Simulation summary

Compound, Symmetry, Functional, Result, lab value
Ba3Fe2WO9, "P-3m1, trigonal", r2SCAN+U, average frequency weighted by the Ba partial VDOS 115 cm^-1; average frequency weighted by the Fe partial VDOS 231 cm^-1; average frequency weighted by the W partial VDOS 196 cm^-1; average frequency weighted by the O partial VDOS 396 cm^-1, -
CoU2S5, "C2/c, monoclinic", r2SCAN, average frequency weighted by the Co partial VDOS 147 cm^-1; average frequency weighted by the U partial VDOS 89 cm^-1; average frequency weighted by the S partial VDOS 231 cm^-1, -
cesium ozonide (CsO3), "P2_1/c, monoclinic", r2SCAN, average frequency weighted by the Cs partial VDOS 57 cm^-1; average frequency weighted by the O partial VDOS 361 cm^-1, -
orthorhombic lanthanum disulfide, -, r2SCAN, average frequency weighted by the La partial VDOS 111 cm^-1; average frequency weighted by the S partial VDOS 225 cm^-1, -
chalcopyrite copper indium diselenide, "I-42d, tetragonal", r2SCAN, phonon band centre 136 cm^-1; Debye temperature from the mean lattice vibrational frequency 260 K; widest gap in the phonon density of states 17 cm^-1; zero-point energy (ZPE) 25.2 meV per atom; heat capacity per unit mass at constant volume and 298 K 0.284 J/g·K, "Debye temperature = 222 K (chalcopyrite, calorimetric, 0 K value, low-temperature specific heat)"
CHKN4O, P21/c, r2SCAN+rVV10, average frequency weighted by the K partial VDOS 127 cm^-1; average frequency weighted by the C partial VDOS 967 cm^-1; average frequency weighted by the O partial VDOS 477 cm^-1; average frequency weighted by the N partial VDOS 715 cm^-1; average frequency weighted by the H partial VDOS 1666 cm^-1, -
Ag2Sc2HfS6, "P-31m, trigonal", r2SCAN, average frequency weighted by the Ag partial VDOS 55 cm^-1; average frequency weighted by the Sc partial VDOS 213 cm^-1; average frequency weighted by the Hf partial VDOS 107 cm^-1; average frequency weighted by the S partial VDOS 241 cm^-1, -
cobalt monosulfide (CoS), "C2/m, monoclinic", r2SCAN+rVV10, average frequency weighted by the Co partial VDOS 201 cm^-1; average frequency weighted by the S partial VDOS 270 cm^-1, -
BaIn(BF4)F2, P1, r2SCAN+rVV10, average frequency weighted by the Ba partial VDOS 97 cm^-1; average frequency weighted by the In partial VDOS 79 cm^-1; average frequency weighted by the B partial VDOS 902 cm^-1; average frequency weighted by the F partial VDOS 302 cm^-1, -
nevskite (bismuth monoselenide), "P-3m1, trigonal", r2SCAN+rVV10, average frequency weighted by the Bi partial VDOS 73 cm^-1; average frequency weighted by the Se partial VDOS 117 cm^-1, -
K2Zr(IO3)6, "R-3, rhombohedral", r2SCAN, average frequency weighted by the K partial VDOS 106 cm^-1; average frequency weighted by the Zr partial VDOS 220 cm^-1; average frequency weighted by the I partial VDOS 193 cm^-1; average frequency weighted by the O partial VDOS 405 cm^-1, -
copper metavanadate (CuV2O6), "C2/c, monoclinic", r2SCAN, average frequency weighted by the Cu partial VDOS 193 cm^-1; average frequency weighted by the V partial VDOS 401 cm^-1; average frequency weighted by the O partial VDOS 428 cm^-1, -